DFT results

When CaPd4Bi2 (No. 136) is calculated with MACE-MPA-0 (machine-learned potential), the minimum optical phonon frequency ω_min at the Γ point (imaginary modes negative) is 14.10 1/cm.